When YGa (Cmcm, No. 63) (+2% uniaxial strain along [100]) is calculated with hybrid DFT (HSE06), the calculated energy band gap is 0.00 eV.